DFT results

Q: What does DFT (r2SCAN) give for SrCa2Ag (space group Pnma)?
A: The mean Bader charge (Sr) is 1.07 e, the mean Bader charge (Ca) is 0.88 e and the mean Bader charge (Ag) is -2.83 e.

Task: estimate the r2SCAN+rVV10 result for SrBi3O4Cl3 (space group I4mm).
Answer: electron mass (in the ab plane) 0.27 m_e and electron mass (along c) 2.1 m_e

Task: estimate the r2SCAN+U result for Sm2NiSnO6 (space group P21/c) (remark: 4f levels left out).
Answer: energy above hull 21 meV/atom, density 7.74 g/cm³, net moment without 4f moments 0.00 μB per formula unit and formation energy with spin-orbit coupling -2.779 eV/atom

Q: What does DFT (r2SCAN) give for Ca4AlP (space group P2/c)?
A: The resistivity times mean free path along worst axis is 413 ×10⁻¹⁶ Ω m².

Q: What does DFT (r2SCAN) give for monoclinic Zr3Pd7Si4 (space group C2/m)?
A: The mean Bader basin volume (Zr) is 14.0 Å³, the mean Bader basin volume (Pd) is 17.5 Å³ and the mean Bader basin volume (Si) is 14.0 Å³.

Task: estimate the r2SCAN+rVV10 result for monoclinic CaSnSiS4 (space group P21/m).
Answer: hole density of states mass 1.1 m_e, effective density of valence states at 300 K 3e+19 per cm³ and distance to the next valence band 0.27 eV

Task: estimate the DFT (r2SCAN) result for cubic PdBiSb (space group P213).
Answer: states at Fermi level with spin-orbit coupling 0.34 per eV per atom

Task: estimate the DFT (r2SCAN) result for trigonal BiTiTeO6 (space group P-31c).
Answer: electrons per atom (filled shells, Te 5s) 1.1, band centre from the valence band top (filled shells, Te 5s) -9.77 eV, electrons per atom (filled shells, Te 5p) 1.4, band centre from the valence band top (filled shells, Te 5p) -7.44 eV, electrons per atom (filled shells, O 2p) 4.9 and band centre from the valence band top (filled shells, O 2p) -4.76 eV